DFT results

We ran PBE0-D3(BJ)//ωB97X-D3(BJ) on the gas-phase ion-pair formation e⁻ + HfCl(NMe2) → HfCl⁺ + NMe2⁻ + e⁻ (remark: not checked against measurements; the spin-orbit correction may lower a closed shell slightly too much) and found that its minimum energy thermochemically required for the reaction at 0 K is 10.52 eV.
We ran transition-state theory on optB88-vdW//r²SCAN+rVV10 on the reaction MoO2Cl2 → MoO2Cl* + Cl* on clean Pt(111) surface (1.07 nm² cell, gas at 10 Pa) (remark: r2SCAN+rVV10 missed its lab check on sticking probabilities; a higher saddle may lie on the way; a lower path may exist; its electronic state is in doubt) and found that its log10 of the backward rate constant (s⁻¹) at 250 °C is 10.8.
We ran LC-ωPBE-D3(BJ)/SMD//B3LYP-D4 on neutral Si–N hydrolysis of Si(NH₂)₂(OH)-NH₂ (Si3N4 cluster model) in water (3 further explicit waters, in pure water, an alternative to the lowest path found, associative path) (remark: this method missed its lab check; ωB97M-V's Si-N barriers are far below those from measured etch rates) and found that its Gibbs energy of activation at 25 °C taken as the largest increase from the reactants or any preceding minimum is 58.0 kJ mol⁻¹.
We ran LAK on r²SCAN geometries on a Zn atom (bonded to 4 O and 1 H; to 5 O without the defect; 1.70 Å from the defect) at interstitial H (charge -1; as H on metal; nearest metals Zn at 1.6 Å, Zn at 1.7 Å, In at 3.2 Å, In at 3.4 Å and Zn at 3.4 Å) in a-InGaZnO₄ (low density, 5.53 g/cc) (remark: such values missed their lab check; a learned potential made the glass; usually not the lowest form at this charge) and found that its nuclear quadrupole coupling constant C_Q of ⁶⁷Zn is 14.2 MHz.
When oxygen vacancy in 1:1:4 amorphous In-Ga-Zn oxide (In:Ga:Zn cation ratio) (156-atom sample no. 6, Fermi level at the conduction band minimum, against ½O2) is calculated with hybrid DFT (HSE06) (remark: a learned potential made the glass; not checked against measurements; corrected for the glass's own relaxation), the sum of the lowest formation energy and the long-range migration barrier, charge +2 is 3.89 eV.
We ran r²SCAN (VASP) on Ge substituting for As at the (111) coherent twin boundary in boron arsenide (BAs) [No. 216] (a rotation twin, charge -1) and found that its net atomic charge of Ge from Bader analysis, site nearest the fault plane is 0.4 e, its closest germanium–boron contact at the position nearest the plane of the fault is 2.075 Å, its off-site shift Δr(Ge) at the site closest to the fault is 0.00 Å, its Q_Bader(Ge), far from the fault is 0.4 e, its distance from Ge to its nearest B neighbor in the bulk-like region far from the fault is 2.074 Å and its off-center displacement of Ge far from the fault is 0.00 Å.
We ran LC-ωPBE-D3(BJ)/SMD//B3LYP-D4 on the NH₃-assisted Si(OH)₃-NHSiH₃ + H2O reaction (aqueous Si–N cleavage, silicon nitride cluster model) (3 further explicit waters, etchant at 1 mol/L, associative path) (remark: this method missed its lab check) and found that its G(reactant complex) − G(separated reactants) at 25 °C is 24.9 kJ mol⁻¹, its free energy of the Si–O bond-forming transition state TS1 relative to the isolated reactants at 25 °C is 61.7 kJ mol⁻¹, its Gibbs energy change from the separated reactants to the first intermediate (adduct) at 25 °C is 55.4 kJ mol⁻¹, its ΔG of the second intermediate vs. separated reactants (adduct, 25 °C) is 42.0 kJ mol⁻¹, its G_rel of the 3rd TS (H transfer, T = 25 °C, zero at separated reactants) is 53.6 kJ mol⁻¹ and its Gibbs free energy of the third intermediate (adduct) relative to the separated reactants at 25 °C is 30.5 kJ mol⁻¹.
We ran r²SCAN on r²SCAN+rVV10 geometries on a C atom (bonded to H and 2 C; one of 3 alike) of intact adsorbed pyridine on pristine GaAs (110) facet (coverage 0.74 per nm²) and found that its Bader charge on C in the ground state is 0.03 e and its spread of initial-state C 1s binding-energy shifts over like sites (maximum minus minimum) is 0.28 eV.